{"compound": "Co", "space_group": "No. 194", "system": "free-standing (10-10) slab, 0.43 nm thick,, 4 atomic layers, Co termination top and bottom, bulk-truncated d12 = 0.71 Å", "method": "RPBE on rescaled PBEsol geometries", "remark": "this method missed its lab check on elements' work functions", "electron work function [eV]": 4.53}
{"compound": "bare Ru(0001) slab", "system": "(cyclopentadienyl)tris(dimethylamido)hafnium adsorbed on a full inhibitor layer of CF3COOH (bound by CF3COOH → C2O2F3* + ½ H2; 6.3 per nm²), less one molecule per cell,, cell footprint 1.57 nm²", "method": "optB88-vdW//r2SCAN+rVV10", "remark": "not checked against measurements; the adsorbed precursor is ionized, so this holds only at about one per cell", "molecular adsorption energy, E(surface + molecule) − E(surface) − E(molecule) [eV]": -1.15}